Computed values

[PW6B95-D3(BJ)//ωB97X-D3(BJ)] gas-phase addition step W((CH₃)₃CN)2(N(CH₃)₂)2 + N₂H₄ → W((CH₃)₃CNH)((CH₃)₃CN)(N(CH₃)₂)2(NH₂NH) (remark: not checked against measurements): enthalpy of activation at 298 K (singlet pathway, from separated reactants) = 76.2 kJ mol⁻¹
[r2SCAN+rVV10] bare Rh(111), C atom (bonded to O and Co; one of 2 alike) of intact adsorbed dicobalt hexacarbonyl tert-butylacetylene, coverage 1.01 per nm² (remark: partly dissociated, with a bond stretched by over 18%; at best metastable, as a reacted form is lower): height along the surface normal, measured from the adsorbate-free slab's topmost heavy atom = 3.9 Å
[PBEsol with a finer k-mesh on r2SCAN+rVV10 geometries] Pca2_1 Hf₀.₅Zr₀.₅O₂(001) ferroelectric capacitor with Ni(001) electrodes under short-circuit boundary conditions, 10 cation planes thick, ordered alloy, fcc Ni strained to fit the film, abrupt single-domain model, polarization counted from cubic fluorite (remark: the same calculation in r2SCAN+rVV10 missed its lab check; includes any change in the interface's bonding): ferroelectric modulation of the electron barrier height (polarisation away from minus towards the electrode) = -0.46 eV
[rev-vdW-DF2] antiparallel GeI₂ homobilayer with an interlayer registry midway between AbC AcB and AbC BaC, sites lettered from the bottom, anions in capitals (remark: not checked against measurements; sensitive to the choice of valence shells): total energy relative to the AbC AcB stacking = 16.97 meV per unit cell, vertical distance between the nearest atomic planes of adjacent layers = 3.510 Å
[rev-vdW-DF2] amorphous InGaZnO₄ slab bearing 6.9 OH per square nanometer of surface, band of the Si-Cl stretch of Cl bonded to Si (mixed with the Si-Si stretch of Si bonded to three Cl and Si; the higher in wavenumber of 2 such; one mode per cell) at the reacting site after the step O-Si(SiCl3)Cl2* + H2O → O-Si(SiCl3)Cl(OH)* + HCl (earlier: Si2Cl6 binds at O-H and loses Cl as HCl; SiCl3 = trichlorosilyl), 1.2 nm² cell (remark: not checked against measurements; one small patch, and a learned potential made the glass; the product may have lower forms): surface-normal component of the infrared intensity per cell = 5.6 km/mol
[hybrid DFT (HSE06)] HfZrO4 (Pc), Ga on Hf's site next to N on O's site, polar orthorhombic phase, Hf and Zr in alternate (001) planes, charge -1, spin 1/2, on the O site with 2 Hf and 1 Zr at a mean 2.11 Å, about C1 symmetry, nucleus: O with 2 Zr at 2.05 to 2.15 Å and 1 Hf at 2.13 Å, 2.86 Å from the atom with the most spin (remark: this charge is never the stable one): atomic p spin population ρp (PAW sphere) = 0.017 electrons
[rev-vdW-DF2] cleavage of NbF₅* into NbF₄* + F* on a NbSi₂(101̄2) slab terminated by Si and pre-covered by 3.3 N(CH₃)₂ per nm², 1.53 nm² cell (remark: this method missed its lab check on clean surfaces' barriers; the surface itself rearranges; the search may have missed a lower arrangement of the layer): Ea,app (from the gas-phase reactant) = -0.88 eV, TS energy shift, covered minus clean surface, gas-referenced = -0.19 eV
[PBEsol on HSE06 geometries] cubic C (carbon) (No. 227), nitrogen-silicon pair (N(C)–Si(C)), charge 0, spin 1/2, about Cs symmetry, nucleus: Si with 1 N at 1.65 Å and 3 C at 1.73 to 1.74 Å, part of the defect, 2.7 Å from the atom with the most spin (remark: the isotropic part lacks core polarization): ²⁹Si a_iso = -0.03 MHz, ²⁹Si anisotropic hyperfine parameter b (with A∥ = a + 2b) = -0.59 MHz
[r2SCAN + T-matrix and Boltzmann transport] alpha-alumina, scandium substitutional on aluminum, charge -1, 1 unpaired electron, no free-carrier scattering, 1e20 defects/cm³ (remark: this method missed its lab check on dopants that give free carriers; the defect's scattering is probably a little low; leaves out scattering by the defect's spin or reorientation): phonon thermal conductivity normal to the c-axis at 300 K = 33.1 W m⁻¹ K⁻¹, lattice thermal conductivity along the c axis at 300 K = 34.0 W m⁻¹ K⁻¹
[HSE06-D3(BJ) on r2SCAN+rVV10 geometries] one Cl atom on free-standing graphene with a divacancy whose 4 rim atoms each carry one H (remark: r2SCAN+rVV10 missed the one such barrier measured; the atom probably desorbs more easily than it passes; partly strain, at r2SCAN+rVV10's lattice constant): Ea for sheet penetration from the landing site = 3.97 eV
[r2SCAN on r2SCAN+rVV10 geometries] clean β-Ga₂O₃(010) surface, Cl atom (bonded to O of the surface) of reacted Cl2 (split into Cl (on O) and Cl (on Ga)), coverage 0.73 per nm² (remark: the surface is metastable, as it has a lower form; other products may be lower; less sure, as electrons probably drifted into a level that the hole pulls down): atoms-in-molecules (AIM) charge on Cl with the core vacancy present and its charge counted = 0.49 e, extra electrons in the adsorbate's Bader volumes with the core hole relative to the ground state (overestimate of charge transfer) = 0.66
[DFT (r2SCAN)] hexagonal Ru (ruthenium) (No. 194), substitutional yttrium atom: Bader charge on Y = 1.47 e, magnetic moment on the Y atom = 0 Bohr magnetons, defect relaxation volume = 9.8 Å³, nearest Y–Ru separation = 2.74 Å